Computed values

When the band of the Si-O stretch of OH bonded to Si (mixed with the torsion of OH bonded to Si; 2 modes per cell) at the reacting site after the step O-H* + Hf(NEtMe)4 → O-Hf(NEtMe)3* + HNEtMe on α-cristobalite SiO₂(101) surface with 4.9 single silanol groups per nm² (A_cell = 1.6 nm²) is calculated with r²SCAN+rVV10 (remark: such values missed their lab check in r2SCAN+rVV10; the product may have lower forms), the harmonic wavenumber of the band's lowest mode is 975 cm-1 and the harmonic wavenumber of the band's highest mode is 980 cm-1.